DFT results

crystal & space group & case & method & remark & result \\
\hline
restructured a-Al2O3 with OH groups after adsorption of 1.8 HCl molecules per nm² & - & reaction HCl(g) → HCl(surface, split or whole), 1.11 nm² supercell & HSE06//r2SCAN+rVV10 & not checked against measurements; a rebuilt layer, which a real surface needn't reach; one patch of a glass that a learned potential made & mean reaction energy (from zero up to this coverage) -1.18 eV; mean reaction energy (from 0.9 per nm² up to this coverage) -1.34 eV \\
α-quartz SiO2 & P3221 & S on O's site next to a vacancy of O, net spin 1 μB at charge +1 and 0 μB at charge 0, in a metastable form at charge 0 & HISS + one-dimensional multiphonon theory with HSE06 coupling & one charge is never the lowest (negative U); other routes probably dominate; such values missed their lab check badly, and real capture can be far faster & direct multiphonon capture cross-section at 300 K (electron capture at charge +1) 4.7e-17 cm² \\
amorphous phase of InGaZnO4 (270 K/ps quench) & - & O atom (bonded to 3 Ga at 1.82 to 1.99 Å), defect-free quenched configuration #6 & LAK on r2SCAN geometries & such values missed their lab check; a learned potential made the glass & quadrupole coupling C_Q of ¹⁷O 5.39 MHz \\
unsupported (112) nanosheet comprising 8 cationic layers of t-HfO2 (P42/nmc) & - & indexed using lattice parameters 3.6, 3.6 and 5.2 Å, applied biaxial strain of +3%, nothing adsorbed & PBEsol on r2SCAN+rVV10 geometries & not checked against measurements; the film left that phase as it relaxed, and what it became depends on the search & excess energy per surface area (mean of both faces, relative to the equally strained crystal) 1.391 J/m²; energy relative to the bulk monoclinic (P21/c) phase without strain 597.3 meV per cation; magnitude of the difference between its faces' vacuum levels 0.00 eV \\